| crystal | space group | functional | magnetic moment [μB per atom] |
|---|---|---|---|
| NaCuNpCl6 | P-31c | r2SCAN+U+rVV10 | 0.33 |